Computed values

| Formula | Space group | Functional | C11 [GPa] | C12 [GPa] | C13 [GPa] | C22 [GPa] | C23 [GPa] | C33 [GPa] |
|---|---|---|---|---|---|---|---|---|
| Cu₃VO₆ | Cmc2₁, #36 | r2SCAN meta-GGA | 201 | 34.6 | 63.0 | 60.5 | 12.3 | 166 |